{"compound": "Sc2Ge2O7", "space_group": "Fd-3m", "method": "DFT (r2SCAN)", "density ρ [g/cm^3]": 5.19, "decomposition energy ΔEd (compound minus competing phases) [meV per atom]": -10, "cohesive energy (E_coh) [eV per atom]": 5.99}
{"compound": "Ti4H5 (titanium hydride)", "space_group": "No. 111", "method": "DFT (r2SCAN)", "density ρ [g/cm^3]": 4.03, "decomposition energy ΔEd (compound minus competing phases) [meV per atom]": 10, "cohesive energy (E_coh) [eV per atom]": 3.83, "Fermi-level density of states [per eV per atom]": 0.51}
{"compound": "F2Mg3O4Si", "space_group": "No. 62", "method": "r2SCAN+rVV10", "density ρ [g/cm^3]": 3.23, "decomposition energy ΔEd (compound minus competing phases) [meV per atom]": -5, "cohesive energy (E_coh) [eV per atom]": 5.71, "measured": "density 3.194 g/cm³ (norbergite, 298 K, X-ray diffraction)"}
{"compound": "Sc3Tc", "space_group": "P63/mmc", "method": "DFT (r2SCAN)", "density ρ [g/cm^3]": 4.84, "decomposition energy ΔEd (compound minus competing phases) [meV per atom]": 137, "cohesive energy (E_coh) [eV per atom]": 4.62, "Fermi-level density of states [per eV per atom]": 0.64}